DFT results

orthorhombic ZnSr₂PAs in Cmc2₁, #36 was studied in HSEsol, where its conduction-band effective mass equals 0.18 m₀.
cubic Sn₃Pt₄Ti₄Si in P4̄3m, #215 was studied in GGA-PBEsol, where its conduction-band effective mass equals 0.69 m₀.
Within WC, orthorhombic TiNaKRbOF₅ in Imm2, #44 (remark: doubtful) is found to have a conduction-band effective mass of 8.77 m₀.
monoclinic CdKClBr₂ in P2₁/m, #11 was studied in GGA-PBEsol, where its conduction-band effective mass equals 0.36 m₀.
Within r²SCAN, LuNbS4 in P2/c is found to have a conduction-band effective mass of 1.13 m₀.
tetragonal BiYO₂I₂ in P4mm, #99 was studied in HLE17, where its conduction-band effective mass equals 0.33 m₀.
Pd2GeO6 in C2/m was studied in TM, where its conduction-band effective mass equals 0.95 m₀.
Within GGA-PBEsol, rhombohedral RbSbTe₂ in R3̄m, #166 is found to have a conduction-band effective mass of 0.13 m₀.